Computed values

Compound	Space group	System	Method	Result
AlF6KTl2	Fm-3m	-	HSE06	magnetic moment 0.00 μB/atom
Cu3Li2Ni	R-3m	-	r2SCAN	volume 13.0 Å³/atom
Cr2LiO4	Pmc2_1	element: Cr	PBEsol+U+V (U and V by linear response)	largest moment of an atom by PBEsol+U+V 2.40 μB
HfW3O8	P3m1	-	r2SCAN	shear modulus 119 GPa; Young's modulus 301 GPa